First-principles data

Compound	Symmetry	Theory	Remark	E_mix (ref. RhPt2Cu5 and RhPt2Ni5, both I4/mmm) [meV atom⁻¹]
tetragonal RhPt2CuNi4	I4/mmm, no. 139	HISS	doubtful: it includes the strain energy of another functional's geometry	22.67